Calculated properties

orthorhombic MgGeN2 [Pna21] was studied in TPSS, where its hole eff. mass (directional harmonic avg.) equals 0.537 m_e.
ScBi2FeO6 [R3] was studied in DFT (PBE), where its hole eff. mass (directional harmonic avg.) equals 3.202 m_e and its largest local magnetic moment (spin contribution) equals 3.924 Bohr magnetons.
Within DFT (PBE), Sc2AlGaN4 [Pm] (remark: doubtful) is found to have a hole eff. mass (directional harmonic avg.) of 2.721 m_e.
Within DFT (PBE), Ca5As3H [P63/mcm] (-2% isotropic strain within the (0001) plane) is found to have a hole eff. mass (directional harmonic avg.) of 0.178 m_e, a strain energy of 8.262 meV per atom and an average in-plane stress (tensile positive) of -2.878 GPa.